Computed values

crystal	case	theory	remark	net spin on the atom (in its Voronoi cell) [electrons]	net p spin on the atom (in its PAW sphere) [electrons]	net d spin on the atom (in its PAW sphere) [electrons]
silicon-I	As_Si–Zn_Si, charge +1, spin 1, about C3v symmetry, nucleus: Si with 4 Si at 2.35 to 2.37 Å, 3.86 Å from the atom with the most spin, mean of 6 alike	HSE06 hybrid DFT	the ground state is unsure; probably depends on the cell's size	0.037	0.014	0.003